Compound & Symmetry & Case & Theory & Remark & Pd-rich equilibrium activation enthalpy of diffusion via V_Pd, with its most stable site as the zero of energy [eV] & Equilibrium activation energy Q for diffusion via Pd vacancies in the Si-rich limit, measured from its lowest-energy site [eV] \\
\hline
Pd$_{2}$Si & #189 & Au impurity, chemical potentials bounded by the elemental phases or spontaneous vacancy formation, competing compounds not considered & RPBE on r2SCAN geometries & the same calculation in r2SCAN missed its lab check & 3.52 & 1.36 \\